Simulation summary

| compound | symmetry | case | method | remark | result |
|---|---|---|---|---|---|
| (110)-oriented silicon terminated with one hydrogen per topmost surface atom | - | reaction Si-H* + Si2H6 → Si-SiH2(SiH3)* + H2, 1.25 nm² periodic slab model | ωB97M-V//r²SCAN+rVV10 with a CCSD(T) cluster correction | not checked against measurements | reaction energy (from the separated reactants to the adsorbed products) -0.27 eV; reaction energy (from the separated reactants to the separated products) -0.21 eV; desorption energy of the gaseous product 0.06 eV |
| InGaZnO4 | P2/m | Si on Ga's site next to a vacancy of Zn, Ga and Zn ordered in rows, charge 0, spin 1/2, about C1 symmetry, nucleus: O with 3 In at 2.09 to 2.10 Å, 3.07 Å from the atom with the most spin | PBEsol on HSE06 geometries | this charge is never the stable one | isotropic ¹⁷O hyperfine coupling a -10.6 MHz; axial ¹⁷O hyperfine coupling b (A∥ = a + 2b) -17.2 MHz; quadrupole coupling eQVzz/h of ¹⁷O 2.08 MHz; net spin on the atom (in its Voronoi cell) 0.114 electrons |
| MoO2Cl2 adsorbed on Mo(321) | - | - | detailed balance with unit sticking on r²SCAN+rVV10//rev-vdW-DF2 | the same calculation in rev-vdW-DF2 missed its lab check on binding energies; some starts fell apart, so it may be short-lived | log10 of the desorption rate constant in s⁻¹ (200 °C) -53.6; log10 of the desorption rate constant in s⁻¹ (300 °C) -41.1; log10 of the desorption rate constant in s⁻¹ (400 °C) -32.3 |
| dipolar dissociation (DD) channel e⁻ + CHCl → H⁻ + [CCl]⁺ + e⁻ (gas phase) | - | - | CCSD(T)//ωB97X-D3(BJ) | not checked against measurements; a ground state's spin is unsure; spin-contaminated | thermochemical threshold energy at 0 K 11.36 eV |
| cubic InSb | F-43m | intrinsic stacking fault (ISF) on (111), ε<sub>zz</sub> = −3% (z ∥ plane normal), enthalpy at the corresponding fixed σ<sub>zz</sub> | HSE06 on r²SCAN geometries | not checked against measurements; the cell has little or no gap | fault energy 40.0 mJ/m² |
| antipolar orthorhombic (Pbca) ZrO2 with La on 6.25% of the cation sites and compensating vacancies on 1.56% of the O sites, with the dopants filling adjacent cation planes in turn, normal to the polar phase's c axis | - | stress-free, Zr30La2O63 cell | PBEsol | not checked against measurements | energy relative to the polar Pca21 phase -9.8 meV per formula unit |
| substrate-free HfO<sub>2</sub> film 6 cation layers thick, cut parallel to the (100) plane of the non-polar Pbcn crystal | - | hkl for a 4.9 × 5.7 × 5.2 Å cell, ε<sub>biax</sub> = +3%, bare | r²SCAN+rVV10 | not checked against measurements | mean cation Bader charge in cation layer 1 (counted from the surface, mean of both faces) 2.54 e; mean cation Bader charge in cation layer 2 (counted from the surface, mean of both faces) 2.66 e; mean cation Bader charge in cation layer 3 (counted from the surface, mean of both faces) 2.67 e |
| wurtzite ZnO | - | oxygen-site carbon (C<sub>O</sub>), charge q = 0, 2S = 2 | HSE06 | from a small supercell, whose images affect the defect strongly | distance from C to Zn (the 2 nearest Zn) 2.02 Å; stretching force constant between C and Zn (the 2 nearest Zn) 4.6 eV/Å²; distance from C to Zn (the 3rd nearest Zn) 2.04 Å; stretching force constant between C and Zn (the 3rd nearest Zn) 4.1 eV/Å²; distance from C to Zn (the 4th nearest Zn) 2.04 Å; stretching force constant between C and Zn (the 4th nearest Zn) 3.6 eV/Å² |
| amorphous oxide with a metal composition of In:Ga:Zn = 10:1:1 | - | In atom (bonded to 5 O; 2.95 Å from the defect) at an O vacancy (charge 0; the missing O was bonded to 3 In; nearest metals In at 2.0 Å, In at 2.1 Å, In at 2.3 Å, In at 2.9 Å and Zn at 3.2 Å) | LAK on r²SCAN geometries | such values missed their lab check, which had only other elements; a learned potential made the glass; it may ionize in a larger cell | quadrupole coupling C_Q of ¹¹⁵In -164 MHz |
| the aqueous equilibrium [AlCl(H2O)5]²⁺ + Cl⁻ ⇌ [AlCl2(H2O)4]⁺ + H2O | - | - | PBE0-D3(BJ)/SMD//B3LYP-D4 with no outer waters | the same calculation in ωB97M-V/SMD missed its lab check; the method's mean absolute error on like measurements is 8.8 log units; a structure keeps a stray imaginary mode | log10 of the binding constant at 25 °C 6.7 |
| bare Ir(111) surface | - | C atom (in CH3; bonded to 3 H, and to Ir of the surface) of the adsorbed product of the step InMe3 → InMe2* + Me*, surface concentration Γ = 0.98 nm⁻² | r²SCAN+rVV10 | the product may have lower forms | bond length C-H 1.09 Å; bond length C-Ir (to the surface) 2.11 Å; height above the adsorbate-free surface's top heavy atom 2.2 Å |
| rutile-structured TiO<sub>2</sub> with Ti-site Hf substitution (1 in 8 f.u.) | - | fully strained epitaxial (110) film on MoO<sub>2</sub>, monoclinic Cm phase, ideal rutile axes, a ≤ b | r²SCAN+rVV10 | this method missed its lab check; for one orientation of the dopants; the cell is polar, so this may be a frozen ferroelectric's response; r2SCAN+rVV10 missed a lab check of how strain shifts anatase's soft mode; undoped rutile TiO2 comes out much too soft | soft-mode frequency along a 181 cm-1; soft-mode frequency along b 181 cm-1; soft-mode frequency along c 132 cm-1; soft-mode share of the ionic permittivity along a 0.58; soft-mode share of the ionic permittivity along b 0.58; soft-mode share of the ionic permittivity along c 0.14 |
| a free-standing (111) film of 5 cation layers cut from polar orthorhombic (Pca21) Hf0.5Zr0.5O2 | - | polar axis c, Hf and Zr in alternate planes, with 1 HF taken up on each face per 45 Å² cell | r²SCAN+rVV10 | not checked against measurements | effective coordination number in cation layer 1 (counted from the polarization's positive face) 5.9; effective coordination number in cation layer 2 (counted from the polarization's positive face) 6.7; effective coordination number in cation layer 3 (counted from the polarization's positive face) 6.6; effective coordination number in cation layer 4 (counted from the polarization's positive face) 6.5; effective coordination number in cation layer 5 (counted from the polarization's positive face) 6.0 |
| protolytic ligand substitution of TaCl<sub>5</sub>(g) with (CH<sub>3</sub>)<sub>3</sub>CNH<sub>2</sub>(g) that produces Ta((CH<sub>3</sub>)<sub>3</sub>CNH)Cl<sub>4</sub>(g) and releases HCl(g) | - | - | PBE0-D3(BJ)//ωB97X-D3(BJ) | the same calculation in ωB97M-V missed its lab check on transition metals' reaction enthalpies | reaction enthalpy at 298 K 16.2 kJ/mol |
| *CH<sub>3</sub>CC → *CH<sub>3</sub> + *C2 on the Al-terminated (100) facet of RuAl | - | - | optB88-vdW//rev-vdW-DF2 | not checked against measurements | reaction energy (each species adsorbed separately) 0.14 eV |
| amorphous oxide with a metal composition of In:Ga:Zn = 3:2:1 | - | O vacancy (charge +1; the missing O was bonded to 1 In, 1 Ga and 2 Zn; nearest metals Ga at 1.9 Å, Zn at 2.2 Å, Zn at 2.2 Å, In at 2.4 Å and In at 3.5 Å) | HSE06 | not checked against measurements; a learned potential made the glass; it may ionize in a larger cell | energy relative to the mean of the two neighbouring charge states (positive if this form is never stable) 0.74 eV |